r²SCAN predicts that a vanadium dopant on a Nb site in orthorhombic Ti₃NbGe₈ (#21) (1 in 4) has an a-axis lattice constant of 8.617 Å, a unit-cell edge length b of 8.755 Å, a c lattice constant of 5.026 Å, an average distance from the dopant site to its 10 nearest neighbors of 2.754 Å and a relative variation of the volume per atom of -0.650 %.

GGA-PBEsol predicts that a La dopant on a vanadium site (La(V)) (12-fold site) in tetragonal V₃B₂ (#127) (1 in 18) has an a-axis lattice constant of 5.747 Å, a c lattice constant of 3.027 Å, an average distance from the dopant site to its 12 nearest neighbors of 2.604 Å and a relative variation of the volume per atom of 3.957 %.

r²SCAN gives Cl substituting for O (next to 2 Al, 1 Fe and 1 Mg) in MgFeAlO4 (Imma) (1 in 16) an a-axis lattice constant of 5.845 Å, a unit-cell edge length b of 5.870 Å, a c lattice constant of 8.400 Å, an average distance from the dopant site to its 4 nearest neighbors of 2.407 Å and a relative variation of the volume per atom of 4.573 %.

r²SCAN predicts that monoclinic Ag₂HgSnS₂Te₂ (#5) has an a-axis lattice constant of 13.77 Å, a unit-cell edge length b of 6.085 Å and a c lattice constant of 6.090 Å.